When the loss of one H atom from adsorbed HCOOH to the Ru(0001) surface, leaving HCOO* and H*, at a CH2CHCH2 precoverage of 2.9 per nm² (slab area 1.02 × 10⁻¹⁴ cm² per cell) is calculated with harmonic transition-state theory on optB88-vdW//rev-vdW-DF2 (remark: the same calculation in rev-vdW-DF2 missed its lab check on clean surfaces' barriers; any barrier to entering the layer is left out), the common logarithm of the reaction probability per surface collision from the gas phase at 300 °C, layer blocking not included is 0.0. We ran harmonic transition-state theory on optB88-vdW//rev-vdW-DF2 on the reaction Ir(EtCp)(cod)* → Ir(cyclo[CCH2CH2CHCHCH2CH2CH])(EtCp)* + H* on Ir(211) precovered with 1.1 (EtCp) per nm² (1.82 nm² cell, cod: 1,5-cyclooctadiene) (remark: the same calculation in rev-vdW-DF2 missed its lab check on clean surfaces' barriers; the barrier may be far too high, as the path may not begin at the reactant's lowest pose; the layer rearranges into a higher form than its reference, and a lower one may exist; the search may have missed a lower arrangement of the layer; any barrier to entering the layer is left out; may be too fast, as any rise to the separated fragments isn't counted) and found that its common logarithm of the reaction probability per surface collision from the gas phase at 300 °C, layer blocking not included is 0.0. We ran harmonic transition-state theory on rev-vdW-DF2 on SiH3CH3* → CH3* + SiH3* on C54-TiSi2(111) (Si-terminated) with 10.3 Cl/nm² preadsorbed (slab area 1.36 × 10⁻¹⁴ cm² per cell) (remark: this method missed its lab check on clean surfaces' barriers; the layer has a lower arrangement that the search missed; the barrier may be too high, as the path starts above the reactants' lowest state; the surface itself rearranges; counts from the reactant's rearranged layer; the top may be too high, as its layer is in a higher form than the reactant's; may include a further rebuilding of the surface) and found that its common logarithm of the reaction probability per surface collision from the gas phase at 300 °C, layer blocking not included is -26.2. We ran harmonic transition-state theory on optB88-vdW//rev-vdW-DF2 on the loss of one O atom from adsorbed HCOOH to the Mo(110) surface, leaving CHOH* and O*, at a CH2CHCH2 precoverage of 2.7 per nm² (slab area 1.12 × 10⁻¹⁴ cm² per cell) (remark: the same calculation in rev-vdW-DF2 missed its lab check on clean surfaces' barriers; any barrier to entering the layer is left out) and found that its common logarithm of the reaction probability per surface collision from the gas phase at 300 °C, layer blocking not included is 0.0. When the elementary step SiH2Cl2* → SiH2Cl* + Cl* on the Cl-precovered (8.7 per nm²) Si-terminated NiSi2(111) surface (slab area 1.15 × 10⁻¹⁴ cm² per cell) is calculated with harmonic transition-state theory on RPBE//rev-vdW-DF2 (remark: the barrier may be too high, as the path starts above the reactants' lowest state; the surface itself rearranges; the layer rearranges into a higher form than its reference, and a lower one may exist), the common logarithm of the reaction probability per surface collision from the gas phase at 300 °C, layer blocking not included is -45.7. When SiCl4(a) → SiCl3(a) + Cl(a) on Si-terminated t-WSi2(112) predosed to a coverage of 12.1 O atoms/nm² (slab area 1.24 × 10⁻¹⁴ cm² per cell) is calculated with harmonic transition-state theory on r2SCAN+rVV10//rev-vdW-DF2 (remark: the same calculation in rev-vdW-DF2 missed its lab check on clean surfaces' barriers; the barrier may be too high, as the path starts above the reactants' lowest state; the surface itself rearranges; the layer rearranges into a higher form than its reference, and a lower one may exist; may include a further rebuilding of the surface; the barrier may be too low, as DFT didn't follow the whole path; may be too fast, as any rise to the separated fragments isn't counted), the common logarithm of the reaction probability per surface collision from the gas phase at 300 °C, layer blocking not included is -17.1. When the reaction Rh(acac)(cod)* → Rh(acac)* + cod* on Rh(211) precovered with 11.2 B per nm² (1.78 nm² cell, acac: acetylacetonate, cod: 1,5-cyclooctadiene) is calculated with harmonic transition-state theory on r2SCAN+rVV10//rev-vdW-DF2 (remark: the same calculation in rev-vdW-DF2 missed its lab check on clean surfaces' barriers; the barrier may be far too high, as the path may not begin at the reactant's lowest pose; DFT didn't follow the whole path; the slab's lower magnetic state isn't used; may be too fast, as any rise to the separated fragments isn't counted), the log10 of the reactive sticking coefficient at 300 °C is 0.0. When the reaction SiHCl3* → SiHCl2* + Cl* on Si-terminated CoSi2(111) precovered with 3.4 acac per nm² (1.49 nm² cell, acac: acetylacetonate) is calculated with harmonic transition-state theory on optB88-vdW//rev-vdW-DF2 (remark: the same calculation in rev-vdW-DF2 missed its lab check on clean surfaces' barriers; the layer has a lower arrangement that the search missed; the barrier may be too high, as the path starts above the reactants' lowest state; counts from the reactant's rearranged layer; the top may be too high, as its layer is in a higher form than the reactant's; the barrier may be too low, as DFT didn't follow the whole path), the common logarithm of the reaction probability per surface collision from the gas phase at 300 °C, layer blocking not included is -14.8. We ran harmonic transition-state theory on RPBE//rev-vdW-DF2 on the reaction AlCpI2* → AlCpI* + I* on Al/Cu-terminated η2-CuAl(001) (axes b < c < a) (remark: the barrier may be too low, as DFT didn't follow the whole path) and found that its log10 of the reactive sticking coefficient at 300 °C is 0.0. When the reaction NiCp(NO)* → Ni(Cp)* + NO* on Ni-terminated δ-Ni2Si(100) (axes b < a < c) precovered with 3.8 Cl per nm² (slab area 1.05 × 10⁻¹⁴ cm² per cell) is calculated with harmonic transition-state theory on optB88-vdW//rev-vdW-DF2 (remark: the same calculation in rev-vdW-DF2 missed its lab check on clean surfaces' barriers; the layer rearranges into a higher form than its reference, and a lower one may exist; may be too fast, as any rise to the separated fragments isn't counted), the common logarithm of the reaction probability per surface collision from the gas phase at 300 °C, layer blocking not included is 0.0. We ran harmonic transition-state theory on optB88-vdW//rev-vdW-DF2 on the reaction Si3H8* → SiH3SiH2* + SiH3* on Si-terminated tetragonal MoSi2(112) precovered with 14.5 F per nm² (1.24 nm² cell) (remark: the same calculation in rev-vdW-DF2 missed its lab check on clean surfaces' barriers; the layer has a lower arrangement that the search missed; the surface itself rearranges; counts from the reactant's rearranged layer; may include a further rebuilding of the surface; no saddle, and the path may rise further) and found that its common logarithm of the reaction probability per surface collision from the gas phase at 300 °C, layer blocking not included is -18.2. When the reaction AlH(CH3)2* → AlH(CH3)* + CH3* on Al-terminated γ-TiAl(110) precovered with 7.3 I per nm² (slab area 1.37 × 10⁻¹⁴ cm² per cell) is calculated with harmonic transition-state theory on rev-vdW-DF2 (remark: this method missed its lab check on clean surfaces' barriers; the layer has a lower arrangement that the search missed; the barrier may be too high, as the path starts above the reactants' lowest state; the surface itself rearranges; counts from the reactant's rearranged layer; the top may be too high, as its layer is in a higher form than the reactant's; the search may have missed a lower arrangement of the layer; may include a further rebuilding of the surface; any barrier to entering the layer is left out; no saddle was found on the path), the common logarithm of the reaction probability per surface collision from the gas phase at 300 °C, layer blocking not included is -7.6. When the reaction SiH4* → SiH3* + H* on Si-terminated NbSi2(10-12) precovered with 9.1 Cl per nm² (1.53 nm² cell) is calculated with harmonic transition-state theory on rev-vdW-DF2 (remark: this method missed its lab check on clean surfaces' barriers; the layer has a lower arrangement that the search missed; the surface itself rearranges; the layer rearranges into a higher form than its reference, and a lower one may exist; the search may have missed a lower arrangement of the layer; may include a further rebuilding of the surface; the barrier may be far too high, as the top wasn't joined to the reactant; any barrier to entering the layer is left out; no saddle, as the path falls straight to the products), the common logarithm of the reaction probability per surface collision from the gas phase at 300 °C, layer blocking not included is -4.8. We ran harmonic transition-state theory on rev-vdW-DF2 on the reaction Al(CH3)2Cl* → Al(CH3)Cl* + CH3* on Al/Ir-terminated IrAl(110) precovered with 2.9 PF3 per nm² (1.02 nm² cell) (remark: this method missed its lab check on clean surfaces' barriers; the saddle has no imaginary mode on a rigid slab; may be too fast, as any rise to the separated fragments isn't counted) and found that its common logarithm of the reaction probability per surface collision from the gas phase at 300 °C, layer blocking not included is 0.0. We ran harmonic transition-state theory on RPBE//rev-vdW-DF2 on the Si3H8* → SiH3SiHSiH3* + H* step on Ni/Si-terminated NiSi(111) carrying 1.9 preadsorbed acetylacetonate (acac) ligands per nm² (1.54 nm² cell, acac: acetylacetonate) (remark: any barrier to entering the layer is left out) and found that its common logarithm of the reaction probability per surface collision from the gas phase at 300 °C, layer blocking not included is -12.7. We ran harmonic transition-state theory on rev-vdW-DF2 on the reaction Ru(tmm)(CO)3* → Ru(CH2C(CH)CH2)(CO)3* + H* on Al-terminated RuAl(100) precovered with 14.9 Al per nm² (1.61 nm² cell, tmm: trimethylenemethane) (remark: this method missed its lab check on clean surfaces' barriers; the surface itself rearranges; the layer is metastable; a lower path, on which other bonds change too, may exist; may be too fast, as any rise to the separated fragments isn't counted) and found that its log10 of the reactive sticking coefficient at 300 °C is -2.2. When MoF6* → MoF5* + F* on Mo3Si(110), Si-terminated, 3.0 N(CH3)2 nm⁻² precoverage (slab area 1.35 × 10⁻¹⁴ cm² per cell) is calculated with harmonic transition-state theory on optB88-vdW//rev-vdW-DF2 (remark: the same calculation in rev-vdW-DF2 missed its lab check on clean surfaces' barriers; the layer rearranges into a higher form than its reference, and a lower one may exist; any barrier to entering the layer is left out; may be too fast, as any rise to the separated fragments isn't counted), the common logarithm of the reaction probability per surface collision from the gas phase at 300 °C, layer blocking not included is 0.0. When the reaction TiBr4* → TiBr3* + Br* on Al-terminated Al3Ti(110) precovered with 7.1 CH3 per nm² (1.4 nm² cell) is calculated with harmonic transition-state theory on RPBE//rev-vdW-DF2 (remark: the layer has a lower arrangement that the search missed; the search may have missed a lower arrangement of the layer; the layer is metastable; getting through the layer probably has a higher barrier; may be too fast, as any rise to the separated fragments isn't counted), the common logarithm of the reaction probability per surface collision from the gas phase at 300 °C, layer blocking not included is -38.0. When the surface reaction CO(ads) → C(ads) + O(ads) on Al/Co-terminated CoAl(110) with 6.6 CO per nm² coadsorbed (slab area 0.91 × 10⁻¹⁴ cm² per cell) is calculated with harmonic transition-state theory on r2SCAN+rVV10//rev-vdW-DF2 (remark: the same calculation in rev-vdW-DF2 missed its lab check on clean surfaces' barriers; the layer rearranges into a higher form than its reference, and a lower one may exist; any barrier to entering the layer is left out; the slab's lower magnetic state isn't used), the common logarithm of the reaction probability per surface collision from the gas phase at 300 °C, layer blocking not included is -1.8. We ran harmonic transition-state theory on rev-vdW-DF2 on the reaction Ni(acac)2* → Ni(CH3C(O)CC(CH3)O)(acac)* + H* on Al/Ni-terminated NiAl(110) precovered with 1.8 CH3CH(CH2)CH3 per nm² (1.64 nm² cell, acac: acetylacetonate) (remark: this method missed its lab check on clean surfaces' barriers; any barrier to entering the layer is left out; may be too fast, as any rise to the separated fragments isn't counted) and found that its common logarithm of the reaction probability per surface collision from the gas phase at 300 °C, layer blocking not included is -5.6.